Simulation summary

Q: What does HISS give for the (100) surface of Ti4Co (I4/m) (3.5 Å film)?
A: The work function is 3.57 eV.